Calculated properties

HISS gives TeZr3(110) [No. 123] (7.8 Å slab) a density of states within about 0.2 eV of the Fermi energy of 0.778 states/eV per atom.
r2SCAN+SOC gives Ag4CuZn5(110) [No. 123] (6.3 Å slab) a density of states within about 0.2 eV of the Fermi energy of 0.327 states/eV per atom.
vdW-DF3-opt1 predicts that Ca2CuLa(110) [No. 99] (10.2 Å slab) has a density of states within about 0.2 eV of the Fermi energy of 1.261 states/eV per atom.
HSE06 predicts that Au2CuSn4(001) [No. 12] (11.7 Å slab) has a density of states within about 0.2 eV of the Fermi energy of 0.331 states/eV per atom.
PBEsol predicts that C2Nb2V(001) [No. 12] (11.0 Å slab) has a density of states within about 0.2 eV of the Fermi energy of 0.672 states/eV per atom.
LDA predicts that AlCoGe(100) [No. 129] (5.8 Å slab) has a density of states within about 0.2 eV of the Fermi energy of 0.815 states/eV per atom, a spin polarization near EF of -17.19 % and a maximum site-projected spin moment of 0.262 μ_B.
WC gives NbSi(001) [No. 198] (5.0 Å slab) a density of states within about 0.2 eV of the Fermi energy of 0.751 states/eV per atom.
HISS gives Ni2PtSn4 [No. 166] a density of states within about 0.2 eV of the Fermi energy of 0.249 states/eV per atom.
BLYP gives the (11-20) surface of Ru2Co [P-6m2] (5.3 Å film) a density of states within about 0.2 eV of the Fermi energy of 1.589 states/eV per atom, a spin polarization near EF of -9.69 % and a maximum site-projected spin moment of 1.671 μ_B.
AM05 predicts that BaLa2Se3(10-10) [No. 164] (11.3 Å slab) has a density of states within about 0.2 eV of the Fermi energy of 0.660 states/eV per atom.
HSE06 predicts that MoV(110) [No. 227] (17.2 Å slab) has a density of states within about 0.2 eV of the Fermi energy of 0.707 states/eV per atom.
PBEsol gives Co2Mo(10-10) [No. 194] (8.0 Å slab) (remark: doubtful) a density of states within about 0.2 eV of the Fermi energy of 1.395 states/eV per atom, a spin polarization near EF of -2.89 % and a maximum site-projected spin moment of 1.235 μ_B.